Computed values

With rev-vdW-DF2//r2SCAN+rVV10, we obtain for the reaction GeH2(g) → GeH2* (addition to dangling bonds; the Ge atom bridges the two sites) at two neighbouring rebonded atoms at a step's foot (bare Si and bare Si) on otherwise H-covered Si(001)-2×1 with rebonded SB steps (4.73 nm² cell) (remark: not checked against measurements; its electronic state is in doubt; one of the step's bonds has already formed) an E_ads before reaction (negative = bound) of -1.95 eV.